DFT results

| Crystal | Symmetry | System | Theory | Remark | Result |
|---|---|---|---|---|---|
| Pt8Te | I4/mmm, no. 139 | (001)-oriented surface, 5.9 Å film | mBEEF | - | vacuum work function 5.6 eV |
| CdPbSeSn2Te3 | Pmmm, no. 47 | - | PET-OMat-S (machine-learned potential) | - | Voigt–Reuss–Hill shear modulus 19.90 GPa; aggregate Young's modulus Y (VRH) 51.55 GPa; maximum zone-centre phonon frequency ω_max of the modelled cell 115.0 cm-1; ν (Hill average) 0.295; longitudinal sound velocity v_l (polycrystalline) 3.183 km/s; transverse acoustic velocity v_T in polycrystalline form 1.716 km/s |
| Mo4Nb2W | Fmm2, no. 42 | - | HSE | doubtful: it includes the strain energy of another functional's geometry | ΔE_f -0.1 eV atom⁻¹ |
| Se2Ti | R-3m, no. 166 | nanosheet, 1 layer | rVV10 | - | cleaving energy 0.4 J/m^2 |